## B6PoO12 (R-3, #148)
r²SCAN+rVV10 results
net spin moment: 0.00 μB/atom

## RuCuAl2 (P4/mmm), (102) surface
DFT (r2SCAN) results
electron work function: 4.82 eV

## AlBeMgAgTe4 (I-4, #82)
HSE06 with spin-orbit coupling where it matters, averaged at 300 K, over all directions results
average hole effective mass (HSE06): 0.62 mₑ

## Na3Mg2TaO6 (sodium magnesium tantalum oxide) (C2/m, #12)
DFT (r2SCAN) results
volume: 10.9 Å^3/atom

## Ag2HgSnS4 (silver mercury tin sulfide) (I-42m, #121), (001) surface
DFT (r2SCAN) results
surface energy per unit area: 0.27 J m-2

## TaGdCe2Rb8S12(11-3) surface (C2, #5)
r²SCAN+rVV10 results
remark: may be polar
surface energy per unit area: 0.44 J m-2

## tetragonal lithium manganese(III) oxide (I41/amd, #141)
r²SCAN+U results
B_0: 113 GPa

## Ag14Sb12O37 (R3)
DFT (r2SCAN) results
volume: 13.4 Å^3/atom

## HfPb5Si4O15 (P1, #1)
DFT (r2SCAN) results
heat of formation: -2.37 eV per atom

## Ca24Mg7PtO32 (calcium magnesium platinum oxide) (C2/m, #12)
PBE0 results
calculated electronic band gap: 3.92 eV

## TlIn7P8 (thallium indium phosphide) (F-43m, #216)
r²SCAN+rVV10 results
volume: 25.7 Å^3/atom

## Zr5Cd4PbB8 (zirconium cadmium lead boride) (R3m, #160)
DFT (r2SCAN) results
volume: 14.4 Å^3/atom

## Os2As2TeSe (P21, #4)
r²SCAN+rVV10 results
shear modulus: 101 GPa
modulus of elasticity: 249 GPa

## LaLi2SiN3 (C2/m, #12)
DFT (r2SCAN) results
density: 3.75 g/cm^3
E_compound − E_competing phases: 142 meV per atom
E_coh per atom: 4.85 eV per atom

## Al3TeSeS (P-1)
HSEsol results
calculated electronic band gap: 2.00 eV

## 1T-NbTe2 (P-3m1)
r²SCAN+rVV10 results
sliding barrier ΔE_slide: 2.49 meV/Å²
energy barrier for interlayer sliding at the more resistant gap if two exist: 2.49 meV/Å²